LAK ΔSCF on r²SCAN geometries run on amorphous In-Ga-Zn oxide (In:Ga:Zn = 2:3:1), Ga atom (neighbours O at 1.82, 1.91 and 1.92 Å; H at 1.61 Å; nearest metal Ga at 2.87 Å; 1.62 Å from the defect) at an O vacancy holding one H (charge +1; as H on metal; the missing O was bonded to 2 Ga and 1 Zn; nearest metals Ga at 1.7 Å, Ga at 1.7 Å, Zn at 2.6 Å, Ga at 3.5 Å and Zn at 3.5 Å) (remark: not checked against measurements; a learned potential made the glass; includes a lasting rearrangement of the glass; without the cell's charged background, about 0.2 eV higher per unit of positive charge) finished: gallium 2p core-level binding energy minus its mean value in the film without defects = 0.25 eV
HSE06 ΔSCF on r²SCAN geometries run on amorphous In-Ga mixed oxide with a molar In-to-Ga ratio of 1:5, Ga atom (with a share of the trapped electrons; neighbours O at 1.88, 1.91 and 1.93 Å; nearest metal In at 2.63 Å; 2.63 Å from the defect) at interstitial H (charge -1; as a hydroxyl; nearest metals Ga at 2.5 Å, Ga at 2.5 Å, Ga at 2.6 Å, Ga at 2.6 Å and Ga at 2.9 Å) (remark: not checked against measurements; a learned potential made the glass; metals trap two of the electrons, and in HSE06 such forms are almost never as stable as charge +1; includes a lasting rearrangement of the glass; without the cell's charged background, about 0.2 eV higher per unit of positive charge) finished: gallium 2p core-level binding energy minus its mean value in the film without defects = -0.43 eV
r²SCAN ΔSCF run on amorphous Ga-Zn oxide (Ga:Zn = 1:1), Ga atom (with a share of the trapped electrons; neighbours O at 1.83, 1.92 and 1.94 Å; nearest metal Zn at 2.35 Å; 3.32 Å from the defect) at interstitial H (charge -1; as a hydroxyl; nearest metals Zn at 2.5 Å, Ga at 2.6 Å, Ga at 2.6 Å, Zn at 2.7 Å and Zn at 2.9 Å) (remark: not checked against measurements; a learned potential made the glass; metals trap two of the electrons; without the cell's charged background, about 0.2 eV higher per unit of positive charge) finished: gallium 2p core-level binding energy minus its mean value in the film without defects = -0.89 eV
LAK ΔSCF on r²SCAN geometries run on amorphous Ga-Zn mixed oxide with a molar Ga-to-Zn ratio of 5:1, Ga atom (with a share of the trapped electrons; neighbours O at 1.92, 1.95 and 1.96 Å; nearest metal Zn at 2.43 Å; 3.13 Å from the defect) at interstitial H (charge -1; as a hydroxyl; nearest metals Ga at 2.3 Å, Ga at 2.4 Å, Ga at 2.6 Å, Zn at 2.7 Å and Ga at 3.1 Å) (remark: not checked against measurements; a learned potential made the glass; metals trap two of the electrons; without the cell's charged background, about 0.2 eV higher per unit of positive charge) finished: gallium 2p core-level binding energy minus its mean value in the film without defects = -0.55 eV